Computed values

| Crystal | Space group | Theory | Colour CIELAB (L*) | Colour CIELAB (a*) | Colour CIELAB (b*) | Colour CIELAB (C*) |
|---|---|---|---|---|---|---|
| AgAl4Ca2Cu3 | P-4m2, #115 | DFT-r2SCAN | 88 | -2 | 10 | 10 |
| AlHf4Ru5 | P4/mmm, #123 | DFT-r2SCAN | 75 | 1 | 1 | 2 |
| Ta6CrAl | Pm-3 | DFT-r2SCAN | 83 | 3 | 4 | 5 |
| Pd9ZnZr2 | P4/mmm, #123 | DFT-r2SCAN | 83 | -3 | 1 | 3 |
| La8AgAl2 | Immm | DFT-r2SCAN | 86 | -2 | 2 | 3 |
| AgTe2 | Pa-3, #205 | r²SCAN+rVV10 | 71 | -7 | 8 | 11 |
| Ta3V2B6 | Cmmm | DFT-r2SCAN | 76 | 3 | 3 | 5 |
| Sc5Ni3 | P63/mcm | DFT-r2SCAN | 78 | -3 | -1 | 3 |
| Pd5RhSn2 | Pbam, #55 | DFT-r2SCAN | 84 | 1 | 2 | 2 |
| Ba2In3Mg | Cm, #8 | DFT-r2SCAN | 80 | 0.00 | -1 | 1 |
| Co4Fe3 | R-3m, #166 | DFT-r2SCAN | 76 | -1 | 0.00 | 1 |
| Cu3Ni | R-3m, #166 | DFT-r2SCAN | 85 | 0.00 | 5 | 5 |
| BiRh2Te3 | P-3m1 | r²SCAN+rVV10 | 79 | -1 | 0.00 | 1 |
| Ti4Ru3Ir | Pmmm | DFT-r2SCAN | 80 | 2 | -3 | 4 |
| Au3GeLa2Zn4 | P-4m2, #115 | DFT-r2SCAN | 82 | 0.00 | 4 | 4 |
| Ga5Y2 | C2/m, #12 | DFT-r2SCAN | 77 | 1 | -3 | 3 |
| Sr3Au3Sn2 | Cmcm | DFT-r2SCAN | 77 | 0.00 | 5 | 5 |
| Ti5Rh6Cu | Immm | DFT-r2SCAN | 77 | 1 | -3 | 4 |
| NiCu | Cmmm | DFT-r2SCAN | 84 | 0.00 | 5 | 5 |
| CuIrLa2Mg4 | Amm2, #38 | DFT-r2SCAN | 81 | 1 | 2 | 2 |
| Al2MnNi3 | P-3m1, #164 | DFT-r2SCAN | 77 | 0.00 | 8 | 8 |
| Mg4In2N | I41/amd | DFT-r2SCAN | 80 | -3 | -6 | 6 |
| La2PdZn3 | Pmm2, #25 | DFT-r2SCAN | 82 | 0.00 | 9 | 9 |
| AuCuGa2Y | P4/nmm, #129 | DFT-r2SCAN | 80 | 6 | 8 | 10 |